Computed values

| Crystal | Symmetry | Case | Functional | Remark | ²⁹Si a_iso [MHz] | Anisotropic ²⁹Si hyperfine constant b (A∥ = a + 2b) [MHz] |
|---|---|---|---|---|---|---|
| low quartz (SiO₂) | - | point defect Re_Si, charge -1, spin 2, about C2 symmetry, nucleus: Si with 4 O at 1.57 to 1.63 Å, 3.31 Å from the atom with the most spin, mean of 2 alike | r²SCAN on HSE06 geometries | the ground state is unsure; the isotropic part lacks core polarization | -8.69 | -0.68 |
| 4H-SiC | - | Oᵢ–F_C complex, 4H polytype, charge 0, spin 1/2, on the quasi-cubic site of C, about Cs symmetry, nucleus: Si with 4 C at 1.88 to 1.89 Å, 2.91 Å from the atom with the most spin, mean of 2 alike | HSE06 | probably depends on the cell's size; the isotropic part lacks core polarization | -15.7 | -0.20 |
| β-Si3N4 | P63/m | interstitial O next to interstitial O, charge -1, spin 1/2, about C1 symmetry, nucleus: Si with 4 N at 1.72 to 1.74 Å, 2.61 Å from the atom with the most spin | DD-PBE0 on HSE06 geometries | the isotropic part lacks core polarization | -54.8 | -5.03 |
| diamond cubic Si | Fd-3m | Mg on Si's site, charge +1, spin 3/2, about Td symmetry, nucleus: Si with 4 Si at 2.33 to 2.36 Å, 3.9 Å from the atom with the most spin, mean of 12 alike | r²SCAN on HSE06 geometries | a mean over unlike nuclei or directions; the isotropic part lacks core polarization | -0.19 | -1.11 |
| monoclinic ZrO₂ | P2₁/c, No. 14 | point defect Si_Zr, charge +1, spin 1/2, about C1 symmetry, nucleus: Si with 4 O at 1.62 to 1.70 Å, part of the defect, 3.35 Å from the atom with the most spin | DD-PBE0 on HSE06 geometries | the isotropic part lacks core polarization | 0.92 | -0.39 |
| sinoite (Si₂N₂O) | - | Hᵢ–Vac_N complex, charge +1, spin 1/2, about C1 symmetry, nucleus: Si with 1 O at 1.66 Å and 3 N at 1.71 to 1.72 Å, 3.1 Å from the atom with the most spin | DD-PBE0 on HSE06 geometries | this charge is never the stable one; the isotropic part lacks core polarization | -15.1 | -1.47 |
| zinc blende SiGe | - | Vac_Si–Vac_Ge complex, an ordered alloy, charge +1, spin 1/2, about Cs symmetry, nucleus: Si with 4 Ge at 2.40 to 2.41 Å, 3.92 Å from the atom with the most spin | DD-PBE0 on HSE06 geometries | the isotropic part lacks core polarization | -22.9 | -4.14 |